DFT results

Q: What does r2SCAN+rVV10 give for hexagonal ZrNi2Sn(11-20) (#194) (10.6 Å thin film)?
A: The electron work function is 4.5 eV.